crystal	symmetry	system	method	remark	result
PmP2O6Br	P2_1, #4	-	r2SCAN+rVV10	-	formation energy -2.6 eV/atom
NiSi2O6	P4_2/mnm, #136	-	r²SCAN	-	formation energy -2.2 eV/atom
ZnIn2SiN4	P2_1/c, #14	-	r²SCAN	-	formation energy -0.5 eV/atom
HgWI6	P-1, #2	-	r2SCAN+rVV10	the magnetic order is undecided	largest atomic moment 0.71 μB; magnetisation 0.00 T; lead of parallel spins over the best other order -1 meV per magnetic atom
GaAl2V3O12	I-4, #82	-	HSE	-	magnetic moment 0.0 μB/atom
Y2RuO7	P21	-	r2SCAN+rVV10	-	largest atomic moment 1.54 μB; magnetisation 0.00 T
rhombohedral LaAlO3	-	-	an optimally tuned hybrid (PBE-based)	-	tuned share of exact exchange at short range 28.1 %; spread of the Wannier function that it's tuned on 1.42 Å²
Ga2IrO5	C2/m, #12	-	r²SCAN	-	volume 11 Å³/atom
HgF2	P42/mnm	-	the relaxation of a second structure type (r2SCAN)	-	calculated functional's gap in the fluorite form 1.50 eV
ScAl2N3	P6_3mc, #186	-	r²SCAN	-	formation energy -1.7 eV/atom
Ti2MnFeRuCu	P4/mmm, #123	-	r²SCAN	-	formation energy -0.3 eV/atom
Ba2LaF7	Immm, #71	(101) surface	r²SCAN	-	surface energy 0.5 J/m2
Zn4FeScO7	P6_3/mmc, #194	-	r2SCAN+U	-	formation energy -2.1 eV/atom
Fe5Al6Si2	I-43m, #217	-	r²SCAN	-	magnetic moment 0.0 μB/atom
CuFeHf2O6	P-31m, #162	-	r2SCAN+U	the magnetic order is undecided	magnetic moment 0.5 μB/atom
Al2HfSe5	P2_1/m, #11	-	r2SCAN+rVV10	-	formation energy -1.1 eV/atom